Calculations on an O vacancy with one H inside, in amorphous InNbO (cation ratio In:Nb = 5:1) with DD-PBE0 (remark: a learned potential made the glass; not checked against measurements) yield a σ over sites of the H insertion energy per atom, from H$_{2}$ gas into the vacancy, empty charge state 0, filled charge state +1, E$_{F}$ = CBM of 0.38 eV and a σ over sites of the H insertion energy per atom, from H$_{2}$ gas into the vacancy, empty charge state +2, filled charge state +1, E$_{F}$ = CBM of 0.22 eV.
With HSE06 (relaxed in HSE06), we obtain for an O vacancy holding one H in amorphous In-Ga-Sn oxide (In:Ga:Sn = 4:1:1) (remark: a learned potential made the glass; not checked against measurements) a σ over sites of the H insertion energy per atom, from H$_{2}$ gas into the vacancy, empty charge state 0, filled charge state +1, E$_{F}$ = CBM of 0.37 eV and a σ over sites of the H insertion energy per atom, from H$_{2}$ gas into the vacancy, empty charge state +2, filled charge state +1, E$_{F}$ = CBM of 0.43 eV.